First-principles data

Q: What does DFT-HSE06 give for an O vacancy near the interface of SiO2 on Si(001) (0.2 Å into the Si from interface 2, at a site bonded to 2 Si) (remark: one site in one model; one charge is only metastable; this method missed its lab check)?
A: The vertical charge transition level above the Si VBM (charge +2 → +1) is 0.00 eV, the structural relaxation energy after vertical charging, q = +2 to q = +1 is 0.15 eV and the 1D configuration coordinate offset ΔQ, charge states +2/+1 is 2.5 amu^½ Å.

Task: estimate the DFT-HSE06 result for H interstitial near the interfaces of HfO2 on SiO2 on Si(001) (SiO2 on the top face of Si(001), in the amorphous SiO2 0.2 Å from interface 1, 2-fold Si-coordinated at charge +1, 1-fold at charge -1) (remark: one site in one model; a metastable level; this method missed its lab check; includes rebonding).
Answer: vertical charge transition level above the Si VBM (charge 0 → -1) 1.27 eV, structural relaxation energy after vertical charging, q = 0 to q = -1 0.61 eV, vertical charge transition level above the Si VBM (charge -1 → 0) 0.44 eV, structural relaxation energy after vertical charging, q = -1 to q = 0 0.23 eV and 1D configuration coordinate offset ΔQ, charge states 0/-1 8.2 amu^½ Å

Task: estimate the DFT-HSE06 result for nitrogen vacancy near the interface of silicon (001) with Si3N4 (distance to interface 1 = 0.3 Å, in a-Si3N4, Si coordination number 3) (remark: one site in one model; a nearby site is lower; a lower state of another sort isn't counted; the carrier is trapped on other atoms nearby; the defect moves or rebonds away from this site; not converged with the cell's size; this method missed its lab check; includes rebonding).
Answer: vertical charge transition level above the Si VBM (charge +1 → 0) 0.56 eV, structural relaxation energy after vertical charging, q = +1 to q = 0 0.56 eV and 1D configuration coordinate offset ΔQ, charge states +1/0 9.8 amu^½ Å